{"formula": "MgGe₂Bi₂", "sg": "No. 6", "xc": "PET-MAD, harmonic, on a structure that the potential relaxed and DFT didn't", "minimum optical mode frequency at Γ from a machine-learning force field (MLFF, imaginary modes negative) [cm^-1]": -15, "highest Γ-point phonon frequency without LO-TO splitting (machine-learning potential) [cm^-1]": 320, "lowest phonon frequency at cell-doubling wavevectors from a machine-learning potential (negative if imaginary) [cm^-1]": -15, "wavenumber of the largest imaginary mode from a machine-learned force field (written as negative, 0 if absent) [cm^-1]": -15, "upper limit of the phonon spectrum predicted by an ML potential [cm^-1]": 336}
{"formula": "Cu2Be2GeO5", "sg": "Ibam", "xc": "PET-MAD, harmonic, on a structure that the potential relaxed and DFT didn't", "minimum optical mode frequency at Γ from a machine-learning force field (MLFF, imaginary modes negative) [cm^-1]": 51, "highest Γ-point phonon frequency without LO-TO splitting (machine-learning potential) [cm^-1]": 888, "lowest phonon frequency at cell-doubling wavevectors from a machine-learning potential (negative if imaginary) [cm^-1]": 19, "wavenumber of the largest imaginary mode from a machine-learned force field (written as negative, 0 if absent) [cm^-1]": 0, "upper limit of the phonon spectrum predicted by an ML potential [cm^-1]": 896, "average vibrational frequency calculated with a machine-learned force field [cm^-1]": 454}
{"formula": "BaMnSc₂S₅", "sg": "No. 58", "xc": "PET-OMat, harmonic, on a structure that the potential relaxed and DFT didn't", "minimum optical mode frequency at Γ from a machine-learning force field (MLFF, imaginary modes negative) [cm^-1]": 41, "highest Γ-point phonon frequency without LO-TO splitting (machine-learning potential) [cm^-1]": 363, "lowest phonon frequency at cell-doubling wavevectors from a machine-learning potential (negative if imaginary) [cm^-1]": 28, "wavenumber of the largest imaginary mode from a machine-learned force field (written as negative, 0 if absent) [cm^-1]": 0, "upper limit of the phonon spectrum predicted by an ML potential [cm^-1]": 365, "average vibrational frequency calculated with a machine-learned force field [cm^-1]": 189}
{"formula": "Au₂GaSi₂", "sg": "No. 11", "xc": "PET-MAD, harmonic, on a structure that the potential relaxed and DFT didn't", "minimum optical mode frequency at Γ from a machine-learning force field (MLFF, imaginary modes negative) [cm^-1]": 9, "highest Γ-point phonon frequency without LO-TO splitting (machine-learning potential) [cm^-1]": 527, "lowest phonon frequency at cell-doubling wavevectors from a machine-learning potential (negative if imaginary) [cm^-1]": 4, "wavenumber of the largest imaginary mode from a machine-learned force field (written as negative, 0 if absent) [cm^-1]": 0, "upper limit of the phonon spectrum predicted by an ML potential [cm^-1]": 527, "average vibrational frequency calculated with a machine-learned force field [cm^-1]": 193}
{"formula": "NbRuWTe6", "sg": "Pmn21", "xc": "PET-MAD, harmonic, on a structure that the potential relaxed and DFT didn't", "minimum optical mode frequency at Γ from a machine-learning force field (MLFF, imaginary modes negative) [cm^-1]": 9, "highest Γ-point phonon frequency without LO-TO splitting (machine-learning potential) [cm^-1]": 245, "lowest phonon frequency at cell-doubling wavevectors from a machine-learning potential (negative if imaginary) [cm^-1]": -60, "wavenumber of the largest imaginary mode from a machine-learned force field (written as negative, 0 if absent) [cm^-1]": -60, "upper limit of the phonon spectrum predicted by an ML potential [cm^-1]": 245}
{"formula": "GeSi₂O₂", "sg": "No. 5", "xc": "PET-MAD, harmonic, on a structure that the potential relaxed and DFT didn't", "minimum optical mode frequency at Γ from a machine-learning force field (MLFF, imaginary modes negative) [cm^-1]": -60, "highest Γ-point phonon frequency without LO-TO splitting (machine-learning potential) [cm^-1]": 1201, "lowest phonon frequency at cell-doubling wavevectors from a machine-learning potential (negative if imaginary) [cm^-1]": -60, "wavenumber of the largest imaginary mode from a machine-learned force field (written as negative, 0 if absent) [cm^-1]": -60, "upper limit of the phonon spectrum predicted by an ML potential [cm^-1]": 1201}
{"formula": "Ni₂TaSi", "sg": "No. 194", "xc": "PET-MAD, harmonic, on a structure that the potential relaxed and DFT didn't", "minimum optical mode frequency at Γ from a machine-learning force field (MLFF, imaginary modes negative) [cm^-1]": 114, "highest Γ-point phonon frequency without LO-TO splitting (machine-learning potential) [cm^-1]": 385, "lowest phonon frequency at cell-doubling wavevectors from a machine-learning potential (negative if imaginary) [cm^-1]": 69, "wavenumber of the largest imaginary mode from a machine-learned force field (written as negative, 0 if absent) [cm^-1]": 0, "upper limit of the phonon spectrum predicted by an ML potential [cm^-1]": 395, "average vibrational frequency calculated with a machine-learned force field [cm^-1]": 212}
{"formula": "Al2N", "sg": "P3m1", "xc": "PET-MAD, harmonic, on a structure that the potential relaxed and DFT didn't", "minimum optical mode frequency at Γ from a machine-learning force field (MLFF, imaginary modes negative) [cm^-1]": 58, "highest Γ-point phonon frequency without LO-TO splitting (machine-learning potential) [cm^-1]": 821, "lowest phonon frequency at cell-doubling wavevectors from a machine-learning potential (negative if imaginary) [cm^-1]": -21, "wavenumber of the largest imaginary mode from a machine-learned force field (written as negative, 0 if absent) [cm^-1]": -21, "upper limit of the phonon spectrum predicted by an ML potential [cm^-1]": 844}
{"formula": "CaMo₃P", "sg": "No. 164", "xc": "PET-MAD, harmonic, on a structure that the potential relaxed and DFT didn't", "minimum optical mode frequency at Γ from a machine-learning force field (MLFF, imaginary modes negative) [cm^-1]": 13, "highest Γ-point phonon frequency without LO-TO splitting (machine-learning potential) [cm^-1]": 371, "lowest phonon frequency at cell-doubling wavevectors from a machine-learning potential (negative if imaginary) [cm^-1]": 4, "wavenumber of the largest imaginary mode from a machine-learned force field (written as negative, 0 if absent) [cm^-1]": 0, "upper limit of the phonon spectrum predicted by an ML potential [cm^-1]": 371, "average vibrational frequency calculated with a machine-learned force field [cm^-1]": 179}
{"formula": "Ru₃O₄", "sg": "No. 10", "xc": "PET-OMat, harmonic, on a structure that the potential relaxed and DFT didn't", "minimum optical mode frequency at Γ from a machine-learning force field (MLFF, imaginary modes negative) [cm^-1]": 19, "highest Γ-point phonon frequency without LO-TO splitting (machine-learning potential) [cm^-1]": 673, "lowest phonon frequency at cell-doubling wavevectors from a machine-learning potential (negative if imaginary) [cm^-1]": -107, "wavenumber of the largest imaginary mode from a machine-learned force field (written as negative, 0 if absent) [cm^-1]": -107, "upper limit of the phonon spectrum predicted by an ML potential [cm^-1]": 674}
{"formula": "Ru₂AgP₃", "sg": "No. 6", "xc": "PET-MAD, harmonic, on a structure that the potential relaxed and DFT didn't", "minimum optical mode frequency at Γ from a machine-learning force field (MLFF, imaginary modes negative) [cm^-1]": 19, "highest Γ-point phonon frequency without LO-TO splitting (machine-learning potential) [cm^-1]": 551, "lowest phonon frequency at cell-doubling wavevectors from a machine-learning potential (negative if imaginary) [cm^-1]": 9, "wavenumber of the largest imaginary mode from a machine-learned force field (written as negative, 0 if absent) [cm^-1]": 0, "upper limit of the phonon spectrum predicted by an ML potential [cm^-1]": 551, "average vibrational frequency calculated with a machine-learned force field [cm^-1]": 239}
{"formula": "LuGa₃O₆", "sg": "No. 10", "xc": "PET-MAD, harmonic, on a structure that the potential relaxed and DFT didn't", "minimum optical mode frequency at Γ from a machine-learning force field (MLFF, imaginary modes negative) [cm^-1]": 75, "highest Γ-point phonon frequency without LO-TO splitting (machine-learning potential) [cm^-1]": 730, "lowest phonon frequency at cell-doubling wavevectors from a machine-learning potential (negative if imaginary) [cm^-1]": 30, "wavenumber of the largest imaginary mode from a machine-learned force field (written as negative, 0 if absent) [cm^-1]": 0, "upper limit of the phonon spectrum predicted by an ML potential [cm^-1]": 751, "average vibrational frequency calculated with a machine-learned force field [cm^-1]": 361}
{"formula": "LaMnHfO₅", "sg": "No. 55", "xc": "PET-OMat, harmonic, on a structure that the potential relaxed and DFT didn't", "minimum optical mode frequency at Γ from a machine-learning force field (MLFF, imaginary modes negative) [cm^-1]": 55, "highest Γ-point phonon frequency without LO-TO splitting (machine-learning potential) [cm^-1]": 683, "lowest phonon frequency at cell-doubling wavevectors from a machine-learning potential (negative if imaginary) [cm^-1]": 51, "wavenumber of the largest imaginary mode from a machine-learned force field (written as negative, 0 if absent) [cm^-1]": 0, "upper limit of the phonon spectrum predicted by an ML potential [cm^-1]": 684, "average vibrational frequency calculated with a machine-learned force field [cm^-1]": 319}
{"formula": "Ni₃Cu₃Te", "sg": "No. 12", "xc": "PET-OMat, harmonic, on a structure that the potential relaxed and DFT didn't", "minimum optical mode frequency at Γ from a machine-learning force field (MLFF, imaginary modes negative) [cm^-1]": 9, "highest Γ-point phonon frequency without LO-TO splitting (machine-learning potential) [cm^-1]": 274, "lowest phonon frequency at cell-doubling wavevectors from a machine-learning potential (negative if imaginary) [cm^-1]": 4, "wavenumber of the largest imaginary mode from a machine-learned force field (written as negative, 0 if absent) [cm^-1]": 0, "upper limit of the phonon spectrum predicted by an ML potential [cm^-1]": 279, "average vibrational frequency calculated with a machine-learned force field [cm^-1]": 170}
{"formula": "Nb3C3Sb", "sg": "P4/mmm", "xc": "PET-MAD, harmonic, on a structure that the potential relaxed and DFT didn't", "minimum optical mode frequency at Γ from a machine-learning force field (MLFF, imaginary modes negative) [cm^-1]": 7, "highest Γ-point phonon frequency without LO-TO splitting (machine-learning potential) [cm^-1]": 587, "lowest phonon frequency at cell-doubling wavevectors from a machine-learning potential (negative if imaginary) [cm^-1]": -132, "wavenumber of the largest imaginary mode from a machine-learned force field (written as negative, 0 if absent) [cm^-1]": -132, "upper limit of the phonon spectrum predicted by an ML potential [cm^-1]": 680}
{"formula": "CrSnF₇", "sg": "No. 20", "xc": "PET-OMat, harmonic, on a structure that the potential relaxed and DFT didn't", "minimum optical mode frequency at Γ from a machine-learning force field (MLFF, imaginary modes negative) [cm^-1]": 65, "highest Γ-point phonon frequency without LO-TO splitting (machine-learning potential) [cm^-1]": 653, "lowest phonon frequency at cell-doubling wavevectors from a machine-learning potential (negative if imaginary) [cm^-1]": 27, "wavenumber of the largest imaginary mode from a machine-learned force field (written as negative, 0 if absent) [cm^-1]": 0, "upper limit of the phonon spectrum predicted by an ML potential [cm^-1]": 671, "average vibrational frequency calculated with a machine-learned force field [cm^-1]": 291}